Simulation summary

Within DFT (r2SCAN), GaV3O9 [C2/c] is found to have a computed electronic band gap of 2.81 eV.
teepleite (Na2[B(OH)4]Cl) was studied in DFT (r2SCAN), where its computed electronic band gap equals 5.53 eV.